First-principles data

crystal	symmetry	system	theory	result
germanium carbide (GeC)	P-6m2	substitutional silicon impurity at the germanium site (3-fold site), 1 out of 16	r²SCAN	calculated maximum bandgap in the neighbourhood of the Fermi energy 0.686 eV; calculated gap between the highest occupied and lowest unoccupied levels 0.686 eV
MgIn2GeO6	R3	neutral Mg vacancy, 40-atom cell	CAM-B3LYP	calculated maximum bandgap in the neighbourhood of the Fermi energy 2.833 eV; calculated gap between the highest occupied and lowest unoccupied levels 2.032 eV; net spin magnetic moment per cell 2 μB; largest atomic spin magnetic moment 0.490 μB
Ca3ZnO4	Cmmm	-	HSE	calculated maximum bandgap in the neighbourhood of the Fermi energy 4.607 eV; calculated gap between the highest occupied and lowest unoccupied levels 4.607 eV
CsNa2As	Pmmn	-	HISS	calculated maximum bandgap in the neighbourhood of the Fermi energy 0.962 eV; calculated gap between the highest occupied and lowest unoccupied levels 0.962 eV